Relaxed structures from a DFT study of interstitial B at the coincidence interface of NiAl(110) with N-terminated wurtzite AlN(000-1)

They can include metastable forms and reference structures, such as a clean host or a free molecule. Learned potentials proposed many of the starting structures, and made any amorphous part.

A slab (Al98BN44Ni54, net moment 3.8 μB), relaxed in r2SCAN with the first 38 atoms held:
197
Lattice="0 8.0993 0 -11.4542 0 0 0 0 35.66" pbc="T T F"
N -9.78 0.406 13.835
N -4.585 1.871 13.835
N -7.696 2.583 13.781
N -10.831 3.317 13.76
N -2.509 4.079 13.802
N -5.62 4.825 13.829
N -8.712 5.543 13.826
N -0.382 6.274 13.809
N -3.549 7.023 13.772
N -6.683 7.758 13.758
N -1.451 1.138 13.863
Al -2.155 5.847 14.304
Al -3.206 0.655 14.429
Al -6.334 1.389 14.372
Al -9.443 2.183 14.405
Al -10.458 5.036 14.375
Al -5.301 6.611 14.374
Al -1.115 2.923 14.454
Al -4.247 3.633 14.496
Al -7.349 4.309 14.469
Al -8.4 7.311 14.474
Al -0.059 8.02 14.504
Ni -9.267 3.592 16.743
Ni -6.362 7.704 16.664
Ni -3.523 7.71 16.779
Al -7.821 1.606 16.923
Al -4.938 1.633 16.898
Al -2.098 1.623 16.938
Ni -6.432 3.643 16.889
Ni -0.684 3.629 16.87
Ni -3.584 3.658 16.941
Ni -9.199 7.661 16.92
Al -10.706 1.596 16.952
Al -10.674 5.668 17.004
Al -7.819 5.661 16.959
Al -4.978 5.652 16.973
Al -2.094 5.662 17.019
Ni -0.631 7.693 16.954
B -10.131 6.836 6.189
N -10.447 5.405 6.448
N -8.711 7.289 6.448
N -11.256 7.863 6.419
N -6.381 1.403 6.517
N -1.049 2.921 6.505
N -7.323 4.414 6.526
N -3.127 0.687 6.581
N -9.442 2.341 6.598
N -4.246 3.606 6.612
N -2.217 5.829 6.551
N -5.338 6.629 6.613
Al -1.297 1.151 6.844
Al -4.65 1.809 6.924
Al -7.653 2.677 6.888
Al -10.822 3.521 6.862
Al -2.439 4.066 6.908
Al -6.826 7.793 6.866
Al -5.647 4.816 6.972
Al -3.518 6.992 6.97
Al -9.75 0.647 7.088
Al -8.639 5.477 7.054
Al -0.581 6.277 7.061
N -1.412 1.092 8.809
N -6.713 7.723 8.838
N -4.557 1.848 8.866
N -7.688 2.614 8.91
N -10.812 3.411 8.865
N -2.507 4.05 8.892
N -5.582 4.814 8.905
N -8.741 5.555 8.945
N -3.562 7.041 8.91
N -9.785 0.445 8.957
N -0.426 6.293 8.955
Al -6.331 1.402 9.344
Al -1.101 2.885 9.335
Al -3.167 0.692 9.407
Al -9.438 2.222 9.421
Al -4.232 3.608 9.427
Al -7.342 4.363 9.416
Al -2.186 5.817 9.408
Al -5.305 6.581 9.416
Al -10.488 5.126 9.465
Al -8.433 7.318 9.454
Al -0.069 8.05 9.462
N -3.187 0.719 11.341
N -6.315 1.429 11.307
N -9.451 2.193 11.347
N -1.122 2.902 11.304
N -4.253 3.64 11.35
N -5.297 6.599 11.338
N -7.354 4.391 11.35
N -10.484 5.132 11.377
N -2.169 5.855 11.354
N -8.425 7.338 11.36
N -0.085 8.082 11.375
Al -7.694 2.623 11.845
Al -3.546 7.054 11.846
Al -9.79 0.437 11.905
Al -1.452 1.17 11.921
Al -4.584 1.887 11.884
Al -10.839 3.36 11.856
Al -2.502 4.081 11.866
Al -5.617 4.835 11.895
Al -8.726 5.572 11.899
Al -0.413 6.315 11.881
Al -6.675 7.784 11.853
Ni -9.24 1.586 18.946
Ni -6.389 1.629 18.948
Al -10.67 3.628 18.893
Al -7.84 3.628 18.89
Al -4.98 3.64 18.932
Al -2.098 3.641 18.926
Al -10.669 7.684 18.941
Al -7.79 7.687 18.893
Al -4.976 7.698 18.853
Al -2.121 7.695 18.911
Ni -3.549 1.632 18.978
Ni -0.672 1.609 18.973
Ni -6.403 5.649 19.004
Ni -9.223 5.662 18.997
Ni -3.56 5.671 18.975
Ni -0.651 5.666 18.977
Ni -9.248 3.633 20.929
Ni -0.658 3.637 20.934
Ni -6.388 7.688 20.927
Ni -3.546 7.69 20.931
Al -10.68 1.612 20.96
Al -7.822 1.609 20.961
Al -4.969 1.613 20.965
Al -2.101 1.614 20.971
Ni -6.405 3.638 20.971
Ni -3.535 3.642 20.969
Al -10.68 5.66 20.985
Al -7.826 5.663 21
Al -4.965 5.666 20.987
Al -2.097 5.665 20.98
Ni -9.239 7.687 20.975
Ni -0.668 7.69 20.959
Ni -9.254 1.596 22.976
Ni -6.393 1.619 22.971
Ni -3.541 1.618 22.976
Ni -0.655 1.602 22.976
Al -10.679 3.636 22.981
Al -7.843 3.633 22.989
Al -4.972 3.637 22.993
Al -2.075 3.64 22.985
Ni -6.396 5.645 23.006
Ni -9.265 5.671 23.029
Ni -3.532 5.652 22.997
Ni -0.65 5.67 23.011
Al -10.682 7.685 22.992
Al -7.809 7.686 23
Al -4.972 7.686 22.987
Al -2.109 7.684 22.986
Al -10.679 1.642 25.008
Al -7.815 1.607 24.989
Al -4.985 1.622 25.012
Al -2.111 1.611 24.951
Ni -9.237 3.634 25.023
Ni -6.437 3.647 25.034
Ni -3.533 3.646 24.987
Ni -0.629 3.636 25.029
Al -7.821 5.673 25.018
Al -4.976 5.671 25.018
Al -2.094 5.676 24.999
Ni -9.261 7.686 25.034
Ni -3.569 7.693 25.028
Ni -0.629 7.687 25.016
Al -10.677 5.626 25.076
Ni -6.394 7.695 25.058
Ni -9.27 1.586 26.932
Ni -0.711 1.635 26.917
Ni -3.509 1.613 26.969
Ni -6.427 1.668 27.029
Al -4.937 3.661 26.974
Al -2.095 3.667 26.963
Ni -9.183 5.714 27.022
Ni -6.44 5.67 27.038
Ni -3.54 5.714 27.007
Ni -0.679 5.693 27.029
Al -2.088 7.706 26.977
Ni -10.608 3.663 27.11
Al -10.638 7.696 27.112
Al -7.828 7.742 27.11
Al -5.035 7.718 27.13
Al -7.941 3.566 27.151
Al -10.779 1.823 28.825
Ni -6.197 3.732 28.888
Ni -3.488 3.685 28.912
Ni -0.831 3.694 28.883
Ni -3.461 7.733 28.909
Ni -0.74 7.74 28.895
Al -4.913 1.663 29.024
Al -10.663 5.523 28.967
Al -7.891 5.432 29.06
Al -4.91 5.719 29.1
Al -2.112 1.65 29.152
Al -2.1 5.723 29.172

A slab (Al98BN44Ni54, net moment 6.8 μB), relaxed in r2SCAN with the first 38 atoms held:
197
Lattice="0 8.0993 0 -11.4542 0 0 0 0 35.66" pbc="T T F"
N -9.78 0.406 13.835
N -4.585 1.871 13.835
N -7.696 2.583 13.781
N -10.831 3.317 13.76
N -2.509 4.079 13.802
N -5.62 4.825 13.829
N -8.712 5.543 13.826
N -0.382 6.274 13.809
N -3.549 7.023 13.772
N -6.683 7.758 13.758
N -1.451 1.138 13.863
Al -2.155 5.847 14.304
Al -3.206 0.655 14.429
Al -6.334 1.389 14.372
Al -9.443 2.183 14.405
Al -10.458 5.036 14.375
Al -5.301 6.611 14.374
Al -1.115 2.923 14.454
Al -4.247 3.633 14.496
Al -7.349 4.309 14.469
Al -8.4 7.311 14.474
Al -0.059 8.02 14.504
Ni -9.267 3.592 16.743
Ni -6.362 7.704 16.664
Ni -3.523 7.71 16.779
Al -7.821 1.606 16.923
Al -4.938 1.633 16.898
Al -2.098 1.623 16.938
Ni -6.432 3.643 16.889
Ni -0.684 3.629 16.87
Ni -3.584 3.658 16.941
Ni -9.199 7.661 16.92
Al -10.706 1.596 16.952
Al -10.674 5.668 17.004
Al -7.819 5.661 16.959
Al -4.978 5.652 16.973
Al -2.094 5.662 17.019
Ni -0.631 7.693 16.954
N -6.326 1.444 6.546
N -4.243 3.665 6.541
N -10.492 5.133 6.515
N -0.078 8.073 6.5
N -3.202 0.723 6.624
N -9.449 2.194 6.63
N -1.124 2.918 6.631
N -7.367 4.394 6.618
N -2.156 5.873 6.64
N -5.283 6.605 6.552
N -8.406 7.347 6.626
Al -9.85 0.407 6.948
Al -1.402 1.105 6.947
Al -4.621 1.937 6.921
Al -5.57 4.859 6.919
Al -0.35 6.332 6.904
Al -6.605 7.796 6.928
Al -7.655 2.588 6.962
Al -10.818 3.434 6.965
Al -2.547 4.087 6.974
Al -8.801 5.559 6.952
Al -3.589 7.039 6.977
N -9.772 0.4 8.892
N -1.465 1.147 8.892
N -4.56 1.859 8.895
N -7.714 2.622 8.901
N -10.828 3.327 8.91
N -2.482 4.088 8.911
N -5.63 4.804 8.892
N -8.729 5.556 8.896
N -0.418 6.29 8.902
N -3.518 7.028 8.92
N -6.675 7.759 8.903
Al -3.197 0.696 9.441
Al -6.317 1.422 9.38
Al -9.447 2.153 9.433
Al -1.122 2.893 9.439
Al -4.247 3.627 9.395
Al -7.361 4.376 9.434
Al -10.489 5.109 9.389
Al -2.142 5.844 9.442
Al -5.292 6.57 9.38
Al -8.406 7.315 9.431
Al -0.08 8.052 9.394
N -6.322 1.446 11.326
N -9.449 2.172 11.346
N -4.25 3.654 11.337
N -10.48 5.123 11.338
N -5.29 6.594 11.326
N -8.425 7.333 11.349
N -0.082 8.081 11.344
N -3.198 0.718 11.366
N -1.13 2.911 11.353
N -7.366 4.388 11.355
N -2.156 5.861 11.37
Al -6.671 7.783 11.837
Al -9.792 0.42 11.903
Al -1.453 1.159 11.92
Al -4.584 1.901 11.886
Al -7.701 2.623 11.862
Al -10.831 3.36 11.855
Al -2.51 4.093 11.882
Al -5.62 4.839 11.889
Al -8.735 5.574 11.894
Al -0.396 6.315 11.871
Al -3.549 7.052 11.851
Ni -9.238 1.586 18.942
Ni -6.389 1.627 18.942
Al -10.669 3.63 18.889
Al -7.837 3.629 18.888
Al -4.982 3.641 18.928
Al -2.101 3.643 18.923
Al -10.668 7.684 18.945
Al -7.789 7.686 18.895
Al -4.978 7.698 18.854
Al -2.122 7.694 18.914
Ni -3.55 1.632 18.971
Ni -0.672 1.611 18.973
Ni -9.22 5.661 19
Ni -6.403 5.65 19.009
Ni -3.564 5.674 18.978
Ni -0.651 5.668 18.981
Ni -9.241 3.635 20.917
Ni -0.658 3.639 20.919
Ni -6.389 7.686 20.935
Ni -3.554 7.687 20.934
Al -10.677 1.611 20.957
Al -7.817 1.608 20.957
Al -4.97 1.61 20.957
Al -2.107 1.61 20.964
Ni -6.398 3.638 20.969
Ni -3.549 3.642 20.966
Al -10.675 5.661 20.992
Al -7.821 5.662 21.01
Al -4.972 5.665 21
Al -2.103 5.665 20.981
Ni -9.232 7.69 20.984
Ni -0.668 7.688 20.971
Ni -9.244 1.595 22.968
Ni -6.378 1.608 22.962
Ni -3.558 1.599 22.971
Ni -0.662 1.592 22.959
Al -10.676 3.629 22.959
Al -7.82 3.629 22.974
Al -4.971 3.636 23.008
Al -2.104 3.633 22.952
Ni -6.399 5.643 23.044
Ni -3.541 5.651 23.011
Ni -0.658 5.657 23.01
Al -10.677 7.676 22.995
Al -7.807 7.676 23.015
Al -4.977 7.676 23.002
Al -2.111 7.676 22.991
Ni -9.249 5.661 23.05
Al -2.122 1.603 24.94
Ni -0.723 3.618 24.926
Al -7.781 1.593 24.971
Al -4.979 1.63 25.025
Al -10.687 1.654 24.983
Ni -9.176 3.595 24.959
Ni -3.517 3.662 25.012
Al -2.083 5.693 25.018
Ni -9.266 7.664 25.049
Ni -3.571 7.694 25.04
Ni -0.613 7.676 25.019
Ni -6.423 3.664 25.055
Al -10.681 5.586 25.059
Al -7.846 5.664 25.089
Al -4.979 5.683 25.055
Ni -6.4 7.681 25.093
Ni -9.215 1.588 26.864
Ni -0.728 1.663 26.897
Ni -10.666 3.623 26.864
Ni -6.42 1.708 27.039
Ni -3.487 1.686 26.977
Al -4.919 3.711 26.993
Al -2.003 3.738 27.012
Ni -3.5 5.761 27.024
Al -2.079 7.75 26.979
Ni -9.352 5.725 27.126
Ni -6.469 5.704 27.109
Ni -0.589 5.783 27.075
Al -10.648 7.8 27.107
Al -7.965 3.589 27.193
Al -7.843 7.741 27.156
Al -5.024 7.767 27.154
B -10.002 4.232 28.561
Al -10.698 1.928 28.781
Ni -6.169 3.821 28.915
Ni -3.438 3.814 28.913
Ni -0.554 3.97 28.92
Ni -3.428 7.867 28.918
Ni -0.742 7.967 28.925
Al -4.871 1.769 29.038
Al -2.05 1.854 29.139
Al -7.989 5.386 29.11
Al -4.883 5.818 29.12
Al -2.076 5.868 29.178
Al -10.746 6.133 29.304

A slab (Al98BN44Ni54, net moment 6.8 μB), relaxed in r2SCAN with the first 38 atoms held:
197
Lattice="0 8.0993 0 -11.4542 0 0 0 0 35.66" pbc="T T F"
N -9.78 0.406 13.835
N -4.585 1.871 13.835
N -7.696 2.583 13.781
N -10.831 3.317 13.76
N -2.509 4.079 13.802
N -5.62 4.825 13.829
N -8.712 5.543 13.826
N -0.382 6.274 13.809
N -3.549 7.023 13.772
N -6.683 7.758 13.758
N -1.451 1.138 13.863
Al -2.155 5.847 14.304
Al -3.206 0.655 14.429
Al -6.334 1.389 14.372
Al -9.443 2.183 14.405
Al -10.458 5.036 14.375
Al -5.301 6.611 14.374
Al -1.115 2.923 14.454
Al -4.247 3.633 14.496
Al -7.349 4.309 14.469
Al -8.4 7.311 14.474
Al -0.059 8.02 14.504
Ni -9.267 3.592 16.743
Ni -6.362 7.704 16.664
Ni -3.523 7.71 16.779
Al -7.821 1.606 16.923
Al -4.938 1.633 16.898
Al -2.098 1.623 16.938
Ni -6.432 3.643 16.889
Ni -0.684 3.629 16.87
Ni -3.584 3.658 16.941
Ni -9.199 7.661 16.92
Al -10.706 1.596 16.952
Al -10.674 5.668 17.004
Al -7.819 5.661 16.959
Al -4.978 5.652 16.973
Al -2.094 5.662 17.019
Ni -0.631 7.693 16.954
N -6.326 1.444 6.546
N -4.243 3.665 6.541
N -10.492 5.133 6.515
N -0.078 8.073 6.5
N -3.202 0.722 6.624
N -9.449 2.194 6.629
N -1.124 2.918 6.631
N -7.367 4.394 6.619
N -2.156 5.873 6.64
N -5.283 6.606 6.553
N -8.406 7.347 6.626
Al -9.85 0.407 6.948
Al -1.403 1.104 6.947
Al -4.622 1.936 6.92
Al -5.57 4.859 6.92
Al -0.35 6.331 6.904
Al -6.606 7.797 6.928
Al -7.655 2.587 6.962
Al -10.818 3.434 6.965
Al -2.547 4.087 6.973
Al -8.801 5.559 6.952
Al -3.588 7.039 6.977
N -9.772 0.4 8.892
N -1.465 1.147 8.892
N -4.56 1.859 8.894
N -7.714 2.622 8.901
N -10.828 3.327 8.909
N -2.481 4.087 8.911
N -5.63 4.804 8.892
N -8.729 5.556 8.896
N -0.418 6.29 8.902
N -3.518 7.028 8.921
N -6.676 7.759 8.903
Al -3.197 0.696 9.441
Al -6.317 1.422 9.38
Al -9.447 2.153 9.433
Al -1.121 2.892 9.439
Al -4.247 3.627 9.395
Al -7.362 4.376 9.435
Al -10.489 5.109 9.389
Al -2.142 5.844 9.442
Al -5.292 6.57 9.38
Al -8.407 7.315 9.431
Al -0.08 8.052 9.394
N -6.322 1.446 11.326
N -9.449 2.172 11.346
N -4.25 3.654 11.337
N -10.48 5.123 11.338
N -5.29 6.594 11.326
N -8.425 7.332 11.349
N -0.082 8.081 11.344
N -3.198 0.718 11.366
N -1.13 2.911 11.353
N -7.366 4.388 11.355
N -2.156 5.86 11.37
Al -6.671 7.782 11.837
Al -9.792 0.419 11.903
Al -1.453 1.158 11.92
Al -4.584 1.901 11.886
Al -7.701 2.623 11.862
Al -10.831 3.36 11.855
Al -2.51 4.093 11.883
Al -5.62 4.839 11.889
Al -8.735 5.574 11.894
Al -0.396 6.315 11.871
Al -3.549 7.051 11.851
Al -10.67 3.625 18.888
Al -7.838 3.625 18.885
Al -4.98 3.637 18.929
Al -2.101 3.638 18.923
Al -10.669 7.683 18.946
Al -7.79 7.686 18.898
Al -4.977 7.697 18.857
Al -2.121 7.694 18.915
Ni -9.238 1.583 18.954
Ni -6.389 1.626 18.953
Ni -3.551 1.629 18.979
Ni -0.671 1.605 18.979
Ni -6.402 5.648 18.999
Ni -9.221 5.659 18.988
Ni -3.561 5.67 18.974
Ni -0.652 5.663 18.972
Ni -9.244 3.636 20.911
Ni -0.661 3.632 20.921
Ni -6.388 7.689 20.941
Ni -3.548 7.69 20.939
Al -10.677 1.609 20.97
Al -7.821 1.607 20.971
Al -4.972 1.609 20.974
Al -2.102 1.609 20.976
Ni -6.4 3.636 20.961
Ni -3.54 3.637 20.968
Al -10.681 5.661 20.974
Al -7.82 5.664 20.992
Al -4.966 5.666 20.986
Al -2.101 5.665 20.976
Ni -9.237 7.687 20.992
Ni -0.669 7.686 20.975
Al -10.682 3.634 22.949
Ni -9.251 1.594 23.005
Ni -6.397 1.613 22.997
Ni -3.546 1.609 22.987
Ni -0.651 1.603 22.99
Al -7.827 3.629 22.962
Al -4.966 3.632 22.991
Al -2.092 3.637 22.966
Ni -6.39 5.648 23.007
Ni -9.259 5.671 22.997
Ni -3.538 5.658 22.998
Ni -0.656 5.673 22.995
Al -10.679 7.685 23.005
Al -7.811 7.684 23.02
Al -4.977 7.682 23.003
Al -2.107 7.684 22.996
Ni -9.223 3.629 24.921
Ni -0.679 3.631 24.949
Al -7.846 1.59 25.048
Al -4.981 1.598 25.025
Al -2.106 1.597 24.964
Ni -6.419 3.62 25.008
Ni -3.525 3.633 25.005
Al -10.672 5.611 25.045
Al -7.824 5.662 25.01
Al -4.981 5.656 25.035
Al -2.094 5.669 24.993
Ni -3.567 7.678 25.039
Ni -0.614 7.696 25.031
Al -10.659 1.662 25.052
Ni -9.273 7.676 25.065
Ni -6.41 7.679 25.098
Ni -10.612 3.699 26.927
Ni -6.405 1.618 27.038
Ni -3.5 1.58 26.978
Ni -0.673 1.603 26.963
Al -7.905 3.567 27.01
Al -4.944 3.622 26.992
Al -2.033 3.635 26.995
Ni -9.209 5.737 27.012
Ni -3.519 5.65 27.011
Ni -0.659 5.679 26.991
Al -2.092 7.666 26.986
Ni -6.462 5.633 27.058
Ni -9.351 1.578 27.16
Al -10.635 7.692 27.154
Al -7.837 7.729 27.152
Al -5.022 7.662 27.154
B -11.087 1.451 28.634
Ni -0.579 3.421 28.869
Ni -6.284 3.608 28.891
Ni -3.468 3.594 28.9
Ni -3.441 7.633 28.927
Ni -0.715 7.714 28.9
Al -4.885 1.585 29.041
Al -10.715 5.552 28.978
Al -2.074 1.568 29.14
Al -9.599 3.059 29.086
Al -7.945 5.312 29.054
Al -4.908 5.6 29.088
Al -2.038 5.588 29.131

A slab (Al98BN44Ni54, net moment 6.8 μB), relaxed in r2SCAN with the first 38 atoms held:
197
Lattice="0 8.0993 0 -11.4542 0 0 0 0 35.66" pbc="T T F"
N -9.78 0.406 13.835
N -4.585 1.871 13.835
N -7.696 2.583 13.781
N -10.831 3.317 13.76
N -2.509 4.079 13.802
N -5.62 4.825 13.829
N -8.712 5.543 13.826
N -0.382 6.274 13.809
N -3.549 7.023 13.772
N -6.683 7.758 13.758
N -1.451 1.138 13.863
Al -2.155 5.847 14.304
Al -3.206 0.655 14.429
Al -6.334 1.389 14.372
Al -9.443 2.183 14.405
Al -10.458 5.036 14.375
Al -5.301 6.611 14.374
Al -1.115 2.923 14.454
Al -4.247 3.633 14.496
Al -7.349 4.309 14.469
Al -8.4 7.311 14.474
Al -0.059 8.02 14.504
Ni -9.267 3.592 16.743
Ni -6.362 7.704 16.664
Ni -3.523 7.71 16.779
Al -7.821 1.606 16.923
Al -4.938 1.633 16.898
Al -2.098 1.623 16.938
Ni -6.432 3.643 16.889
Ni -0.684 3.629 16.87
Ni -3.584 3.658 16.941
Ni -9.199 7.661 16.92
Al -10.706 1.596 16.952
Al -10.674 5.668 17.004
Al -7.819 5.661 16.959
Al -4.978 5.652 16.973
Al -2.094 5.662 17.019
Ni -0.631 7.693 16.954
N -6.326 1.444 6.546
N -4.243 3.665 6.541
N -10.492 5.133 6.515
N -0.078 8.073 6.5
N -3.202 0.723 6.624
N -9.449 2.194 6.629
N -1.124 2.918 6.631
N -7.367 4.394 6.619
N -2.156 5.873 6.639
N -5.283 6.605 6.553
N -8.406 7.347 6.626
Al -9.85 0.407 6.948
Al -1.403 1.105 6.947
Al -4.622 1.936 6.921
Al -5.57 4.859 6.919
Al -0.35 6.331 6.904
Al -6.606 7.797 6.928
Al -7.655 2.588 6.962
Al -10.818 3.434 6.965
Al -2.547 4.088 6.974
Al -8.801 5.559 6.952
Al -3.588 7.039 6.977
N -9.772 0.4 8.892
N -1.465 1.147 8.892
N -4.56 1.859 8.895
N -7.714 2.622 8.901
N -10.828 3.327 8.91
N -2.482 4.087 8.911
N -5.63 4.804 8.892
N -8.729 5.556 8.896
N -0.418 6.29 8.902
N -3.518 7.028 8.92
N -6.676 7.759 8.904
Al -3.197 0.696 9.441
Al -6.317 1.422 9.38
Al -9.447 2.153 9.433
Al -1.122 2.893 9.439
Al -4.247 3.627 9.395
Al -7.362 4.376 9.434
Al -10.489 5.109 9.389
Al -2.142 5.844 9.442
Al -5.292 6.57 9.381
Al -8.407 7.315 9.431
Al -0.08 8.052 9.394
N -6.322 1.446 11.326
N -9.449 2.172 11.346
N -4.25 3.654 11.337
N -10.48 5.123 11.338
N -5.29 6.594 11.326
N -8.425 7.333 11.349
N -0.082 8.081 11.344
N -3.198 0.718 11.366
N -1.13 2.911 11.353
N -7.366 4.388 11.355
N -2.156 5.861 11.37
Al -6.671 7.783 11.837
Al -9.792 0.42 11.904
Al -1.453 1.159 11.92
Al -4.584 1.901 11.886
Al -7.701 2.623 11.862
Al -10.831 3.36 11.855
Al -2.51 4.093 11.883
Al -5.62 4.839 11.889
Al -8.735 5.574 11.894
Al -0.396 6.316 11.872
Al -3.549 7.052 11.851
Al -10.672 3.622 18.885
Al -7.84 3.622 18.884
Al -4.979 3.635 18.93
Al -2.098 3.635 18.921
Al -10.669 7.682 18.947
Al -7.793 7.685 18.901
Al -4.977 7.697 18.859
Al -2.118 7.693 18.915
Ni -9.242 1.581 18.961
Ni -6.391 1.624 18.954
Ni -3.546 1.627 18.982
Ni -0.669 1.602 18.985
Ni -6.403 5.647 18.998
Ni -9.224 5.656 18.983
Ni -3.559 5.67 18.97
Ni -0.651 5.66 18.966
Ni -9.253 3.634 20.906
Ni -0.659 3.63 20.919
Ni -6.392 7.689 20.945
Ni -3.539 7.689 20.938
Al -10.682 1.607 20.984
Al -7.832 1.604 20.977
Al -4.968 1.608 20.971
Al -2.091 1.608 20.987
Ni -6.404 3.633 20.956
Ni -3.529 3.635 20.965
Al -10.685 5.659 20.97
Al -7.824 5.664 20.985
Al -4.964 5.665 20.979
Al -2.097 5.664 20.969
Ni -9.248 7.685 21.004
Ni -0.664 7.684 20.983
Al -7.839 3.629 22.949
Ni -9.277 1.596 23.036
Ni -6.401 1.616 22.983
Ni -3.532 1.611 22.987
Ni -0.637 1.605 23.039
Al -10.692 3.635 22.954
Al -4.957 3.633 22.971
Al -2.083 3.635 22.973
Ni -6.395 5.649 22.995
Ni -9.269 5.675 22.983
Ni -3.523 5.661 22.983
Ni -0.656 5.68 22.985
Al -10.683 7.689 23.034
Al -7.822 7.685 23.022
Al -4.975 7.68 22.987
Al -2.095 7.687 23.005
Ni -9.237 3.633 24.9
Al -7.829 1.584 25.024
Al -4.98 1.585 24.995
Al -2.111 1.59 24.99
Ni -6.404 3.623 24.96
Ni -3.527 3.626 24.997
Ni -0.677 3.634 24.971
Al -10.672 5.617 25.035
Al -4.968 5.642 25.006
Al -7.84 5.66 24.994
Al -2.094 5.655 24.991
Ni -3.568 7.662 25.011
Ni -9.277 7.681 25.104
Ni -6.404 7.655 25.072
Ni -0.609 7.705 25.077
Al -10.661 1.663 25.181
Al -7.858 3.611 26.926
Ni -3.567 1.541 26.98
Ni -6.372 1.578 27.01
Ni -10.589 3.574 26.953
Al -4.967 3.588 26.985
Al -2.057 3.606 27.014
Ni -6.431 5.607 27.011
Ni -3.543 5.585 27.012
Ni -0.638 5.635 26.971
Ni -9.252 5.712 27.021
Al -2.156 7.582 26.988
Ni -0.882 1.501 27.094
Al -5.01 7.616 27.128
Ni -9.034 1.553 27.225
Al -7.79 7.648 27.153
Al -10.629 7.758 27.223
B -10.76 1.871 28.125
Ni -0.571 3.316 28.886
Ni -6.383 3.54 28.879
Ni -3.532 3.533 28.912
Ni -0.863 7.514 28.907
Al -4.952 1.519 29.048
Al -7.879 5.401 29.012
Al -10.76 5.484 28.973
Ni -3.502 7.55 28.955
Al -9.322 3.171 29.118
Al -4.962 5.543 29.086
Al -2.087 5.482 29.143
Al -2.19 1.487 29.186
